First-principles data

Calculations on Co2PtPd in P4/nmm with HSE yield a density of states within about 0.2 eV of the Fermi energy of 0.316 states/eV per atom, a DOS spin polarization near E<sub>F</sub> of -26.46 % and a largest local magnetic moment (spin contribution) of 2.352 μB. With optB86b-vdW+SOC, we obtain for Co3Ni in P63/mmc (at 8 GPa) a density of states within about 0.2 eV of the Fermi energy of 0.660 states/eV per atom, a largest local magnetic moment (spin contribution) of 1.579 μB and a highest atom-resolved orbital moment m<sub>L</sub> in absolute value of 0.063 μB. Calculations on NaGaSi in P4/nmm, tetragonal with LDA (remark: doubtful) yield a density of states within about 0.2 eV of the Fermi energy of 0.124 states/eV per atom. With rVV10, we obtain for HfVSe3Te in P3m1 (on the lattice of HfTaSe3Te) a density of states within about 0.2 eV of the Fermi energy of 0.462 states/eV per atom, a DOS spin polarization near E<sub>F</sub> of 76.12 %, a Voigt–Reuss–Hill shear modulus of 16.13 GPa, a Young's modulus E in the Hill approximation of 40.82 GPa, an elastic stiffness c11 of 83.84 GPa and an elastic stiffness c12 of 32.44 GPa. Calculations on FeNiPt<sub>6</sub> in I4/mmm, tetragonal with GGA-PBEsol yield a density of states within about 0.2 eV of the Fermi energy of 1.002 states/eV per atom, a DOS spin polarization near E<sub>F</sub> of -11.23 % and a largest local magnetic moment (spin contribution) of 3.102 μB. Calculations on NbZrW2C4 in P2/m (on the lattice of HfZrW2C4) with GGA-PBEsol yield a density of states within about 0.2 eV of the Fermi energy of 0.360 states/eV per atom, a Voigt–Reuss–Hill shear modulus of 202.0 GPa, a Young's modulus E in the Hill approximation of 495.7 GPa, a Poisson's ratio from the Hill-averaged bulk and shear moduli of 0.227, a polycrystalline P-wave velocity of 7.161 km/s and a S-wave velocity of the polycrystalline material of 4.257 km/s. Calculations on A15 V<sub>3</sub>Pd in Pm-3n, cubic with SCAN+rVV10 yield a density of states within about 0.2 eV of the Fermi energy of 1.442 states/eV per atom. With GGA-PBEsol, we obtain for Ti<sub>3</sub>Ta<sub>5</sub> in P4/mmm, tetragonal a density of states within about 0.2 eV of the Fermi energy of 1.870 states/eV per atom. With LDA, we obtain for iron monoboride (FeB) in P-6m2, hexagonal (+1.5% uniaxial deformation along [1-100], cell otherwise fixed) a density of states within about 0.2 eV of the Fermi energy of 0.448 states/eV per atom, a Fermi-surface average of v<sub>F</sub> of 3.595 10⁵ m/s, an elastic strain energy of 2.484 meV atom⁻¹ and a uniaxial stress (tension positive) of 7.387 GPa. Calculations on Mn<sub>4</sub>CoPtNi<sub>4</sub> in P4/m, tetragonal with LDA (remark: not the ground state) yield a density of states within about 0.2 eV of the Fermi energy of 1.414 states/eV per atom, a DOS spin polarization near E<sub>F</sub> of 30.26 % and a largest local magnetic moment (spin contribution) of 1.789 μB. With BLYP, we obtain for LaHg<sub>2</sub>Zn in Fm-3m, cubic (remark: doubtful) a density of states within about 0.2 eV of the Fermi energy of 0.554 states/eV per atom and a Fermi-surface average of v<sub>F</sub> of 6.894 10⁵ m/s. Calculations on Ag2Sn in Cmcm with r2SCAN+SOC yield a density of states within about 0.2 eV of the Fermi energy of 0.266 states/eV per atom. With HSEsol+SOC, we obtain for Mo<sub>4</sub>WAl in C2/m, monoclinic ((001) in-plane biaxial strain of +2%, no out-of-plane cell relaxation) a density of states within about 0.2 eV of the Fermi energy of 0.414 states/eV per atom. With GGA-PBEsol, we obtain for VRu<sub>2</sub>TiN<sub>4</sub> in P3m1, trigonal (remark: doubtful: the average over energy may be far from the value at the Fermi level itself, and can even change the other way) a density of states within about 0.2 eV of the Fermi energy of 0.460 states/eV per atom. Calculations on Hg<sub>7</sub>Cu in Fmmm, orthorhombic with r²SCAN yield a density of states within about 0.2 eV of the Fermi energy of 0.338 states/eV per atom. With LAK, we obtain for Ge2SnTe4 in C2/m (-2.4% biaxial strain in the (001) plane) a density of states within about 0.2 eV of the Fermi energy of 0.350 states/eV per atom.